Relaxed structures from a DFT study of the etch step (*O)3Si(NH2) + HF(g) + HF(g) → (*O)3SiF + HF(g) + NH3(g) (HF replacing NH2, with a second HF as the proton's relay) on α-cristobalite SiO2(101) with 4.9 NH2 per nm²

They can include metastable forms, forms that only their symmetry keeps from distorting, and reference structures, such as a clean host or a free molecule. Many lattices were held, and may come from another functional. Learned potentials proposed many of the starting structures, and made any amorphous part.

A slab (2 F, 26 H, 8 N, 56 O and 32 Si atoms), relaxed in r2SCAN+rVV10 with the first 40 atoms held:
124
Lattice="12.8567 0 0 -2.0524 12.6918 0 0 0 25" pbc="T T F"
H 7.08 2.814 6
H 3.353 5.987 6
H -0.375 9.16 6
H 8.755 12.333 6
H 1.73 0.184 6.474
H 10.859 3.357 6.474
H 7.132 6.53 6.474
H 3.405 9.703 6.474
O 5.86 1.102 7.332
O 2.133 4.275 7.332
O 11.262 7.448 7.332
O 7.535 10.621 7.332
Si 6.589 2.542 7.355
Si 2.862 5.715 7.355
Si -0.866 8.888 7.355
Si 8.264 12.061 7.355
Si 2.254 0.295 7.843
O 9.267 0.518 7.774
Si 11.383 3.467 7.843
O 5.539 3.691 7.774
Si 7.656 6.64 7.843
O 1.812 6.864 7.774
Si 3.929 9.813 7.843
O 10.941 10.037 7.774
O 0 2.816 7.898
O 9.129 5.989 7.898
O 5.402 9.162 7.898
O 1.675 12.335 7.898
Si 5.232 0.017 8.345
O 2.383 1.84 8.29
Si 1.505 3.19 8.345
O 11.512 5.013 8.29
Si 10.634 6.363 8.345
O 7.785 8.186 8.29
Si 6.907 9.536 8.345
O 4.058 11.358 8.29
O 7.806 2.577 8.414
O 4.078 5.75 8.414
O 0.351 8.923 8.414
O 9.481 12.096 8.414
Si 5.374 4.891 8.845
Si 10.78 11.241 8.847
Si 9.103 1.72 8.852
O 10.408 2.673 8.868
O 6.681 5.844 8.867
Si 1.652 8.065 8.854
O 2.955 9.021 8.867
O -0.772 12.193 8.867
O 5.266 0.66 9.819
O 1.547 3.811 9.834
O 10.647 6.978 9.841
O 6.958 10.164 9.833
O 8.893 1.147 10.349
O 5.13 4.3 10.322
O 10.58 10.67 10.343
O 1.472 7.5 10.359
Si 4.635 0.439 11.281
O 0.12 2.191 11.328
Si 0.938 3.588 11.309
O 9.284 5.303 11.349
Si 10.06 6.72 11.319
O 5.616 8.449 11.286
Si 6.34 9.891 11.294
O 1.812 11.707 11.309
O 3.626 1.64 11.622
O -0.062 4.815 11.635
O 5.282 11.066 11.636
O 9.036 7.912 11.711
Si 5.726 4.459 11.815
Si 9.458 1.292 11.86
O 7.193 3.788 11.872
Si 2.01 7.688 11.876
Si -1.725 10.865 11.851
O 10.93 0.65 11.973
O -0.257 10.211 12.004
O 3.485 7.053 12.056
O 5.882 6.019 12.219
O 9.555 2.836 12.333
O 2.112 9.246 12.298
O -1.602 12.415 12.285
O 5.85 0.455 12.355
Si 12.441 1.092 12.391
O 2.108 3.587 12.424
Si 8.68 4.199 12.375
O 11.25 6.76 12.412
Si 5.033 7.393 12.373
O 7.508 9.946 12.419
Si 1.266 10.625 12.385
Si 5.081 12.248 12.723
O 8.456 0.468 12.84
Si 3.437 2.738 12.819
O 4.732 3.713 12.841
Si -0.278 5.917 12.81
Si 8.835 9.091 12.8
O 10.109 10.09 12.836
O 1.008 6.904 12.878
N 5.206 8.088 13.932
N 1.522 11.302 13.934
N -0.23 1.744 13.95
N 8.763 4.84 13.96
H -0.407 2.737 14.078
H 8.252 5.709 14.087
H 1.313 12.295 14.057
N 3.261 1.978 14.321
N -0.527 5.178 14.32
H 6.167 8.077 14.27
N 8.547 8.368 14.33
H 3.678 11.381 14.3
N 4.699 11.536 14.276
H 5.124 10.616 14.404
H 11.373 5.101 14.645
H 9.264 7.715 14.627
H 12.282 1.222 14.744
H 2.332 1.941 14.719
H 8.48 4.201 14.695
H 4.607 7.699 14.65
H 1.19 10.786 14.739
H 3.997 2.102 15.011
H 0.124 5.312 15.077
H 8.377 9.011 15.095
H 4.97 12.349 15.308
F 5.854 2.341 15.757
H 6.398 1.556 15.935
F 7.202 0.352 16.135

A slab (2 F, 26 H, 8 N, 56 O and 32 Si atoms), relaxed in r2SCAN+rVV10 with the first 40 atoms held:
124
Lattice="12.8567 0 0 -2.0524 12.6918 0 0 0 25" pbc="T T F"
H 7.08 2.814 6
H 3.353 5.987 6
H -0.375 9.16 6
H 8.755 12.333 6
H 1.73 0.184 6.474
H 10.859 3.357 6.474
H 7.132 6.53 6.474
H 3.405 9.703 6.474
O 5.86 1.102 7.332
O 2.133 4.275 7.332
O 11.262 7.448 7.332
O 7.535 10.621 7.332
Si 6.589 2.542 7.355
Si 2.862 5.715 7.355
Si -0.866 8.888 7.355
Si 8.264 12.061 7.355
Si 2.254 0.295 7.843
O 9.267 0.518 7.774
Si 11.383 3.467 7.843
O 5.539 3.691 7.774
Si 7.656 6.64 7.843
O 1.812 6.864 7.774
Si 3.929 9.813 7.843
O 10.941 10.037 7.774
O 0 2.816 7.898
O 9.129 5.989 7.898
O 5.402 9.162 7.898
O 1.675 12.335 7.898
Si 5.232 0.017 8.345
O 2.383 1.84 8.29
Si 1.505 3.19 8.345
O 11.512 5.013 8.29
Si 10.634 6.363 8.345
O 7.785 8.186 8.29
Si 6.907 9.536 8.345
O 4.058 11.358 8.29
O 7.806 2.577 8.414
O 4.078 5.75 8.414
O 0.351 8.923 8.414
O 9.481 12.096 8.414
Si 9.103 1.718 8.85
Si 5.374 4.89 8.843
Si 10.78 11.242 8.845
O 10.408 2.675 8.867
O 6.681 5.844 8.869
Si 1.652 8.065 8.85
O 2.954 9.021 8.869
O -0.772 12.193 8.867
O 5.282 0.648 9.822
O 1.564 3.832 9.824
O 10.654 6.976 9.841
O 6.905 10.189 9.831
O 8.896 1.129 10.334
O 5.14 4.286 10.321
O 10.585 10.658 10.338
O 1.469 7.487 10.353
Si 4.687 0.38 11.289
O 0.264 2.126 11.315
Si 1.001 3.563 11.307
O 9.372 5.224 11.332
Si 10.093 6.671 11.321
O 5.617 8.481 11.299
Si 6.316 9.957 11.322
O 1.832 11.659 11.286
O 3.666 1.584 11.636
O -0.043 4.738 11.679
O 9.038 7.821 11.745
O 11.029 0.631 11.839
Si 9.518 1.197 11.824
O 7.243 3.775 11.843
Si 5.774 4.435 11.798
Si -1.702 10.808 11.842
O 5.29 11.092 11.796
Si 2.036 7.647 11.859
O 3.513 7.01 12.011
O -0.233 10.141 11.968
O 5.916 6.001 12.195
O 9.579 2.742 12.338
Si 8.745 4.124 12.349
Si 5.057 7.372 12.328
O 2.146 9.201 12.303
Si 1.282 10.574 12.347
O -1.551 12.348 12.312
O 5.858 0.373 12.382
Si 12.511 1.041 12.351
O 2.199 3.599 12.391
O 11.298 6.729 12.397
O 7.55 9.919 12.386
O 8.642 0.276 12.798
Si 3.498 2.711 12.795
O 4.812 3.666 12.85
Si -0.245 5.878 12.818
Si 8.843 9.044 12.788
O 10.148 10.008 12.821
O 1.054 6.85 12.871
Si 5.104 12.3 12.998
N -0.217 1.704 13.917
N 8.841 4.774 13.935
N 5.204 8.024 13.918
H 4.751 9.967 13.936
N 1.515 11.244 13.915
H -0.416 2.695 14.03
H 1.332 12.244 14.016
H 8.306 5.625 14.08
H 6.176 8.056 14.233
N 4.536 10.947 14.193
H 3.496 11.034 14.206
N 3.252 1.974 14.309
N -0.501 5.176 14.346
N 8.528 8.36 14.336
F 7.008 0.585 14.461
H 2.296 1.929 14.641
H 11.393 5.088 14.649
H 4.66 7.543 14.626
H 12.242 1.186 14.689
H 8.619 4.123 14.679
H 9.236 7.706 14.653
H 1.074 10.753 14.684
H 3.915 2.117 15.055
H 0.124 5.365 15.113
H 8.374 9.033 15.079
H 4.864 11.106 15.147
H 7.743 0.12 15.668
F 6.048 12.268 16.379

A slab (2 F, 26 H, 8 N, 56 O and 32 Si atoms), relaxed in r2SCAN+rVV10 with the first 40 atoms held:
124
Lattice="12.8567 0 0 -2.0524 12.6918 0 0 0 25" pbc="T T F"
H 7.08 2.814 6
H 3.353 5.987 6
H -0.375 9.16 6
H 8.755 12.333 6
H 1.73 0.184 6.474
H 10.859 3.357 6.474
H 7.132 6.53 6.474
H 3.405 9.703 6.474
O 5.86 1.102 7.332
O 2.133 4.275 7.332
O 11.262 7.448 7.332
O 7.535 10.621 7.332
Si 6.589 2.542 7.355
Si 2.862 5.715 7.355
Si -0.866 8.888 7.355
Si 8.264 12.061 7.355
Si 2.254 0.295 7.843
O 9.267 0.518 7.774
Si 11.383 3.467 7.843
O 5.539 3.691 7.774
Si 7.656 6.64 7.843
O 1.812 6.864 7.774
Si 3.929 9.813 7.843
O 10.941 10.037 7.774
O 0 2.816 7.898
O 9.129 5.989 7.898
O 5.402 9.162 7.898
O 1.675 12.335 7.898
Si 5.232 0.017 8.345
O 2.383 1.84 8.29
Si 1.505 3.19 8.345
O 11.512 5.013 8.29
Si 10.634 6.363 8.345
O 7.785 8.186 8.29
Si 6.907 9.536 8.345
O 4.058 11.358 8.29
O 7.806 2.577 8.414
O 4.078 5.75 8.414
O 0.351 8.923 8.414
O 9.481 12.096 8.414
Si 9.101 1.718 8.847
Si 5.374 4.889 8.844
Si 10.778 11.241 8.843
O 10.408 2.673 8.868
O 6.681 5.844 8.869
Si 1.653 8.065 8.852
O 2.954 9.022 8.869
O -0.772 12.192 8.868
O 5.306 0.66 9.817
O 1.572 3.831 9.823
O 10.639 6.977 9.844
O 6.901 10.199 9.823
O 8.887 1.122 10.331
O 5.148 4.283 10.324
O 10.571 10.649 10.329
O 1.483 7.485 10.356
Si 4.769 0.373 11.304
O 0.352 2.082 11.331
Si 1.049 3.537 11.316
O 9.436 5.175 11.333
Si 10.122 6.64 11.336
O 5.693 8.459 11.322
Si 6.371 9.943 11.33
O 1.951 11.632 11.296
O 3.719 1.543 11.683
O -0.015 4.684 11.715
O 11.08 0.634 11.761
Si 9.564 1.174 11.793
O 7.278 3.76 11.809
Si 5.808 4.419 11.792
O 9.047 7.744 11.828
Si -1.662 10.77 11.813
O 5.339 11.053 11.849
Si 2.072 7.627 11.857
O -0.174 10.136 11.851
O 3.558 7.004 11.985
O 5.952 5.979 12.204
Si 12.551 1.003 12.342
Si 8.773 4.093 12.345
Si 5.099 7.353 12.333
O 2.173 9.176 12.325
O 7.65 9.936 12.333
Si 1.318 10.555 12.316
O -1.529 12.301 12.313
O 5.97 0.398 12.369
O 9.589 2.698 12.356
O 2.266 3.594 12.378
O 11.355 6.707 12.377
O 8.762 0.182 12.788
Si 3.547 2.698 12.812
Si -0.204 5.851 12.827
Si 8.894 9.029 12.808
O 10.252 9.915 12.804
O 4.869 3.641 12.858
O 1.107 6.808 12.868
Si 5.152 12.264 13.046
N -0.235 1.634 13.922
N 8.852 4.743 13.93
N 5.224 7.995 13.929
N 1.464 11.232 13.89
H 7.732 12.255 13.921
H 12.411 2.621 14.047
H 4.664 9.908 13.953
H 1.275 12.231 13.978
H 8.335 5.607 14.065
H 3.399 10.993 14.132
H 6.195 8.075 14.241
N 4.438 10.893 14.176
N 3.274 1.999 14.339
N -0.469 5.186 14.37
N 8.514 8.465 14.387
F 7.171 0.435 14.481
H 12.167 1.088 14.644
H 4.708 7.48 14.634
H 0.99 10.744 14.642
F 8.292 11.894 14.608
H 2.317 1.955 14.666
H 8.605 4.098 14.672
H 11.426 5.092 14.673
H 9.188 7.816 14.78
H 8.394 9.228 15.047
H 3.937 2.13 15.087
H 0.158 5.38 15.133
H 4.695 11.082 15.141

A slab (2 F, 26 H, 8 N, 56 O and 32 Si atoms), relaxed in r2SCAN+rVV10 with the first 40 atoms held:
124
Lattice="12.8567 0 0 -2.0524 12.6918 0 0 0 25" pbc="T T F"
H 7.08 2.814 6
H 3.353 5.987 6
H -0.375 9.16 6
H 8.755 12.333 6
H 1.73 0.184 6.474
H 10.859 3.357 6.474
H 7.132 6.53 6.474
H 3.405 9.703 6.474
O 5.86 1.102 7.332
O 2.133 4.275 7.332
O 11.262 7.448 7.332
O 7.535 10.621 7.332
Si 6.589 2.542 7.355
Si 2.862 5.715 7.355
Si -0.866 8.888 7.355
Si 8.264 12.061 7.355
Si 2.254 0.295 7.843
O 9.267 0.518 7.774
Si 11.383 3.467 7.843
O 5.539 3.691 7.774
Si 7.656 6.64 7.843
O 1.812 6.864 7.774
Si 3.929 9.813 7.843
O 10.941 10.037 7.774
O 0 2.816 7.898
O 9.129 5.989 7.898
O 5.402 9.162 7.898
O 1.675 12.335 7.898
Si 5.232 0.017 8.345
O 2.383 1.84 8.29
Si 1.505 3.19 8.345
O 11.512 5.013 8.29
Si 10.634 6.363 8.345
O 7.785 8.186 8.29
Si 6.907 9.536 8.345
O 4.058 11.358 8.29
O 7.806 2.577 8.414
O 4.078 5.75 8.414
O 0.351 8.923 8.414
O 9.481 12.096 8.414
Si 9.104 1.723 8.842
Si 5.373 4.889 8.845
Si 10.779 11.24 8.845
O 10.41 2.674 8.871
O 6.68 5.844 8.868
Si 1.652 8.064 8.857
O 2.957 9.02 8.866
O -0.773 12.193 8.867
O 5.277 0.661 9.827
O 1.563 3.827 9.821
O 10.652 6.997 9.835
O 6.934 10.159 9.836
O 8.901 1.146 10.344
O 5.148 4.267 10.316
O 10.546 10.666 10.331
O 1.489 7.484 10.357
Si 4.718 0.375 11.314
O 0.271 2.132 11.341
Si 1.011 3.568 11.309
O 9.357 5.269 11.307
Si 10.111 6.702 11.325
Si 6.42 9.868 11.333
O 1.964 11.619 11.308
O 5.725 8.418 11.389
O 3.686 1.532 11.745
O -0.034 4.741 11.671
O 5.342 11.006 11.748
Si 9.559 1.293 11.808
O 7.267 3.744 11.818
Si 5.79 4.4 11.792
O 9.065 7.843 11.792
O -0.162 10.181 11.774
Si -1.643 10.803 11.799
O 11.029 0.654 11.873
Si 2.075 7.641 11.863
O 3.552 6.988 11.979
O 5.943 5.952 12.209
O 9.628 2.82 12.327
Si 8.743 4.181 12.333
O 2.193 9.187 12.307
O -1.529 12.345 12.28
O 5.981 0.446 12.351
Si 12.539 1.031 12.372
O 2.227 3.617 12.369
O 11.325 6.729 12.388
Si 5.082 7.317 12.39
O 7.654 9.988 12.371
Si 1.312 10.55 12.362
O 8.625 0.419 12.84
Si 3.494 2.725 12.844
O 4.847 3.625 12.848
Si -0.217 5.881 12.815
Si 8.926 9.085 12.827
O 10.269 9.982 12.82
Si 5.194 12.246 12.752
O 1.092 6.834 12.866
N 8.814 4.843 13.91
N 1.292 11.131 13.932
N -0.19 1.652 13.95
H 8.312 5.717 14.035
N 5.172 7.909 13.99
H 7.709 12.335 14.008
H -0.378 2.642 14.091
F 5.004 11.721 14.234
H 0.797 11.971 14.188
N -0.475 5.171 14.339
H 6.117 8.138 14.296
N 3.161 2.208 14.419
N 8.56 8.481 14.389
H 2.206 1.916 14.599
F 8.32 12.019 14.65
H 12.246 1.104 14.691
H 8.579 4.22 14.673
H 11.424 5.116 14.663
H 4.749 7.312 14.691
H 1.873 10.734 14.676
H 9.267 7.872 14.785
H 3.829 1.658 14.936
H 0.17 5.344 15.095
H 8.37 9.217 15.063
H 3.834 9.434 15.092
N 3.277 9.901 15.808
H 3.876 10.619 16.202
H 3.096 9.224 16.541

A slab (2 F, 26 H, 8 N, 56 O and 32 Si atoms), relaxed in r2SCAN+rVV10 with the first 40 atoms held:
124
Lattice="12.8567 0 0 -2.0524 12.6918 0 0 0 25" pbc="T T F"
H 7.08 2.814 6
H 3.353 5.987 6
H -0.375 9.16 6
H 8.755 12.333 6
H 1.73 0.184 6.474
H 10.859 3.357 6.474
H 7.132 6.53 6.474
H 3.405 9.703 6.474
O 5.86 1.102 7.332
O 2.133 4.275 7.332
O 11.262 7.448 7.332
O 7.535 10.621 7.332
Si 6.589 2.542 7.355
Si 2.862 5.715 7.355
Si -0.866 8.888 7.355
Si 8.264 12.061 7.355
Si 2.254 0.295 7.843
O 9.267 0.518 7.774
Si 11.383 3.467 7.843
O 5.539 3.691 7.774
Si 7.656 6.64 7.843
O 1.812 6.864 7.774
Si 3.929 9.813 7.843
O 10.941 10.037 7.774
O 0 2.816 7.898
O 9.129 5.989 7.898
O 5.402 9.162 7.898
O 1.675 12.335 7.898
Si 5.232 0.017 8.345
O 2.383 1.84 8.29
Si 1.505 3.19 8.345
O 11.512 5.013 8.29
Si 10.634 6.363 8.345
O 7.785 8.186 8.29
Si 6.907 9.536 8.345
O 4.058 11.358 8.29
O 7.806 2.577 8.414
O 4.078 5.75 8.414
O 0.351 8.923 8.414
O 9.481 12.096 8.414
Si 9.104 1.719 8.846
Si 10.78 11.241 8.849
O 10.407 2.675 8.867
Si 5.375 4.891 8.85
O 6.681 5.845 8.867
Si 1.652 8.065 8.855
O 2.955 9.022 8.867
O -0.771 12.193 8.865
O 5.259 0.657 9.823
O 1.54 3.83 9.823
O 10.639 6.977 9.84
O 6.954 10.169 9.83
O 8.896 1.114 10.327
O 5.155 4.31 10.341
O 10.581 10.681 10.349
O 1.476 7.504 10.362
Si 4.627 0.444 11.286
O 0.133 2.202 11.325
Si 0.922 3.613 11.294
Si 10.045 6.749 11.322
O 5.615 8.463 11.291
Si 6.336 9.908 11.293
O 1.796 11.719 11.323
O 9.237 5.353 11.377
O 3.62 1.652 11.625
O -0.085 4.832 11.622
O 5.274 11.083 11.63
O 9.043 7.965 11.692
Si 9.475 1.298 11.829
Si 5.732 4.479 11.844
Si 2.002 7.699 11.883
Si -1.73 10.891 11.858
O 10.937 0.638 11.96
O 7.197 3.817 11.955
O -0.27 10.221 12.019
O 3.479 7.075 12.077
O 9.604 2.859 12.21
O 5.865 6.037 12.255
O 2.099 9.256 12.305
O -1.587 12.444 12.279
O 5.837 0.46 12.368
Si 12.436 1.11 12.39
O 2.11 3.633 12.391
Si 8.716 4.197 12.392
O 11.242 6.784 12.408
Si 5.026 7.421 12.389
O 7.501 9.978 12.418
Si 1.253 10.635 12.4
Si 5.09 12.271 12.71
O 8.45 0.512 12.813
Si 3.418 2.765 12.799
Si -0.293 5.93 12.804
Si 8.831 9.125 12.799
O 10.093 10.139 12.849
O 4.728 3.719 12.865
O 0.999 6.91 12.878
N -0.277 1.781 13.949
N 5.208 8.138 13.937
H -0.382 2.793 14.009
N 8.915 4.694 14.013
N 1.505 11.31 13.951
H 1.271 12.296 14.07
N 3.168 2.006 14.301
N -0.532 5.178 14.307
H 6.172 8.139 14.269
N 8.543 8.379 14.316
H 5.128 10.609 14.347
N 4.799 11.577 14.294
H 8.273 5.394 14.363
H 9.194 7.634 14.544
H 3.785 11.531 14.45
H 2.198 1.912 14.589
H 11.366 5.037 14.604
H 12.006 1.371 14.677
H 8.977 3.916 14.668
H 4.608 7.771 14.666
H 1.165 10.787 14.749
H 3.767 2.236 15.079
H 0.09 5.348 15.081
H 8.484 9.002 15.113
H 5.416 12.324 15.235
F 9.537 2.02 15.321
H 8.911 1.313 15.55
F 7.986 0.247 15.974

A slab (2 F, 26 H, 8 N, 56 O and 32 Si atoms), relaxed in r2SCAN+rVV10 with the first 40 atoms held:
124
Lattice="12.8567 0 0 -2.0524 12.6918 0 0 0 25" pbc="T T F"
H 7.08 2.814 6
H 3.353 5.987 6
H -0.375 9.16 6
H 8.755 12.333 6
H 1.73 0.184 6.474
H 10.859 3.357 6.474
H 7.132 6.53 6.474
H 3.405 9.703 6.474
O 5.86 1.102 7.332
O 2.133 4.275 7.332
O 11.262 7.448 7.332
O 7.535 10.621 7.332
Si 6.589 2.542 7.355
Si 2.862 5.715 7.355
Si -0.866 8.888 7.355
Si 8.264 12.061 7.355
Si 2.254 0.295 7.843
O 9.267 0.518 7.774
Si 11.383 3.467 7.843
O 5.539 3.691 7.774
Si 7.656 6.64 7.843
O 1.812 6.864 7.774
Si 3.929 9.813 7.843
O 10.941 10.037 7.774
O 0 2.816 7.898
O 9.129 5.989 7.898
O 5.402 9.162 7.898
O 1.675 12.335 7.898
Si 5.232 0.017 8.345
O 2.383 1.84 8.29
Si 1.505 3.19 8.345
O 11.512 5.013 8.29
Si 10.634 6.363 8.345
O 7.785 8.186 8.29
Si 6.907 9.536 8.345
O 4.058 11.358 8.29
O 7.806 2.577 8.414
O 4.078 5.75 8.414
O 0.351 8.923 8.414
O 9.481 12.096 8.414
Si 9.104 1.721 8.85
Si 5.374 4.89 8.846
Si 10.781 11.241 8.848
O 10.409 2.673 8.867
O 6.68 5.845 8.867
Si 1.651 8.064 8.854
O 2.954 9.022 8.867
O -0.771 12.193 8.867
O 5.265 0.667 9.813
O 1.553 3.812 9.834
O 10.654 6.989 9.834
O 6.931 10.166 9.838
O 8.901 1.141 10.345
O 5.14 4.292 10.323
O 10.582 10.673 10.345
O 1.473 7.489 10.356
Si 4.636 0.442 11.272
O 0.147 2.185 11.333
Si 0.949 3.589 11.311
O 9.282 5.313 11.326
Si 10.064 6.725 11.311
O 5.622 8.455 11.321
Si 6.344 9.898 11.316
O 1.826 11.705 11.311
O 3.621 1.639 11.614
O -0.057 4.809 11.641
O 9.043 7.919 11.7
O 5.287 11.067 11.702
Si 9.484 1.309 11.847
Si 5.747 4.451 11.812
O 7.215 3.787 11.875
Si 2.017 7.673 11.87
Si -1.713 10.863 11.851
O 10.948 0.649 11.964
O 3.49 7.034 12.047
O -0.245 10.207 11.992
O 5.89 6.011 12.215
O 5.858 0.479 12.335
O 9.6 2.856 12.292
O 2.124 9.233 12.281
O -1.586 12.412 12.292
Si 12.457 1.089 12.393
O 2.125 3.597 12.425
Si 8.707 4.207 12.37
O 11.258 6.763 12.399
Si 5.033 7.38 12.387
O 7.534 9.959 12.417
Si 1.28 10.61 12.375
Si 5.096 12.297 12.731
O 8.477 0.504 12.838
Si 3.449 2.738 12.809
O 4.759 3.693 12.843
Si -0.278 5.916 12.81
Si 8.851 9.09 12.798
O 10.127 10.088 12.842
O 1.014 6.897 12.879
N 1.539 11.268 13.932
N -0.225 1.745 13.954
N 8.814 4.826 13.955
N 5.184 8.043 13.955
H -0.409 2.74 14.067
H 8.232 5.639 14.132
H 1.319 12.256 14.064
N 3.257 1.977 14.31
N -0.54 5.181 14.319
H 6.143 8.087 14.293
N 8.566 8.353 14.321
H 3.748 11.323 14.317
N 4.687 11.746 14.343
H 11.355 5.087 14.623
H 9.231 7.624 14.561
H 12.241 1.237 14.736
H 2.33 1.927 14.711
H 8.638 4.131 14.682
H 4.598 7.634 14.671
H 1.206 10.74 14.728
H 5.325 11.067 14.747
H 3.999 1.99 14.996
H 6.571 0.143 15.103
H 0.093 5.331 15.089
H 8.489 8.978 15.114
F 6.363 1.072 15.661
H 7.53 1.974 15.719
F 8.31 2.547 15.762

A slab (2 F, 26 H, 8 N, 56 O and 32 Si atoms), relaxed in r2SCAN+rVV10 with the first 40 atoms held:
124
Lattice="12.8567 0 0 -2.0524 12.6918 0 0 0 25" pbc="T T F"
H 7.08 2.814 6
H 3.353 5.987 6
H -0.375 9.16 6
H 8.755 12.333 6
H 1.73 0.184 6.474
H 10.859 3.357 6.474
H 7.132 6.53 6.474
H 3.405 9.703 6.474
O 5.86 1.102 7.332
O 2.133 4.275 7.332
O 11.262 7.448 7.332
O 7.535 10.621 7.332
Si 6.589 2.542 7.355
Si 2.862 5.715 7.355
Si -0.866 8.888 7.355
Si 8.264 12.061 7.355
Si 2.254 0.295 7.843
O 9.267 0.518 7.774
Si 11.383 3.467 7.843
O 5.539 3.691 7.774
Si 7.656 6.64 7.843
O 1.812 6.864 7.774
Si 3.929 9.813 7.843
O 10.941 10.037 7.774
O 0 2.816 7.898
O 9.129 5.989 7.898
O 5.402 9.162 7.898
O 1.675 12.335 7.898
Si 5.232 0.017 8.345
O 2.383 1.84 8.29
Si 1.505 3.19 8.345
O 11.512 5.013 8.29
Si 10.634 6.363 8.345
O 7.785 8.186 8.29
Si 6.907 9.536 8.345
O 4.058 11.358 8.29
O 7.806 2.577 8.414
O 4.078 5.75 8.414
O 0.351 8.923 8.414
O 9.481 12.096 8.414
Si 9.104 1.718 8.846
O 10.408 2.674 8.867
Si 5.377 4.89 8.853
O 6.681 5.846 8.866
Si 1.652 8.067 8.852
O 2.955 9.023 8.867
Si 10.778 11.239 8.853
O -0.772 12.19 8.866
O 5.255 0.652 9.826
O 1.531 3.828 9.828
O 10.662 6.992 9.835
O 6.939 10.182 9.821
O 8.894 1.111 10.325
O 5.181 4.306 10.347
O 1.47 7.503 10.356
O 10.564 10.672 10.351
Si 4.607 0.448 11.283
O 0.138 2.161 11.305
Si 0.903 3.583 11.29
O 9.229 5.34 11.294
Si 10.028 6.745 11.295
O 5.569 8.492 11.278
Si 6.32 9.923 11.282
O 1.751 11.738 11.32
O 3.615 1.673 11.612
O -0.124 4.785 11.636
O 5.271 11.108 11.63
O 9.012 7.949 11.659
Si 9.445 1.319 11.833
Si 5.71 4.508 11.866
Si 1.976 7.719 11.879
Si 11.092 10.873 11.869
O 10.903 0.654 12
O -0.299 10.213 12.028
O 7.168 3.841 12.056
O 3.445 7.089 12.103
O 9.565 2.885 12.187
O 5.828 6.072 12.238
O 2.076 9.277 12.291
O -1.628 12.426 12.285
O 5.803 0.454 12.38
Si 12.413 1.104 12.395
O 2.069 3.604 12.411
Si 8.704 4.244 12.368
O 11.19 6.719 12.424
Si 4.995 7.455 12.388
O 7.499 9.97 12.384
Si 1.221 10.648 12.398
Si 5.07 12.283 12.719
O 8.411 0.55 12.817
Si 3.403 2.767 12.799
Si -0.303 5.91 12.794
Si 8.808 9.09 12.795
O 4.685 3.755 12.869
O 0.941 6.942 12.854
O 10.069 10.106 12.864
N 12.548 1.787 13.947
N 8.874 4.922 13.931
N 5.186 8.189 13.924
N 1.473 11.319 13.949
H -0.064 2.769 14.008
H 9.726 5.452 14.077
H 1.264 12.31 14.067
H 6.156 8.27 14.231
N 3.189 1.989 14.298
N -0.4 5.17 14.321
H 8.509 7.317 14.329
N 8.515 8.33 14.286
H 5.124 10.616 14.347
N 4.806 11.588 14.304
H 3.798 11.554 14.488
H 11.802 1.591 14.607
H 2.233 1.86 14.615
H 11.669 4.593 14.581
H 8.76 4.271 14.701
H 4.639 7.789 14.677
H 1.124 10.804 14.747
H 3.8 2.225 15.066
H 0.019 5.608 15.126
H 8.818 8.742 15.154
H 5.475 12.331 15.234
F 9.668 1.981 15.262
H 9.04 1.281 15.501
F 8.079 0.241 15.947
